1. InGeI3 (Cmcm), (110) surface, 16.5 Å film: DFT-r2SCAN ionization energy 5.8 eV